Q: What does TPSS give for a neutral Sb vacancy (site 3 of 3) in InGa5P3Sb3 (P1) (24-atom cell, from the pure elements) (remark: doubtful: it includes the strain energy of another functional's geometry)?
A: The energy of formation is 2.1 eV.